DFT results

1. m-HfO2, Hf-site Mo, charge 0, spin 1, about C1 symmetry, nucleus: O with 2 Hf at 2.04 to 2.11 Å and 1 Mo at 2.05 Å, 2.05 Å from the atom with the most spin: PBEsol on HSE06 geometries isotropic ¹⁷O hyperfine constant A_iso 2.67 MHz, A_dip(¹⁷O) (A∥ = A_iso + 2A_dip) -3.34 MHz, ¹⁷O nuclear quadrupole coupling e²Qq/h -2.76 MHz, spin-up minus spin-down electron count in the atom's Voronoi cell 0.088 electrons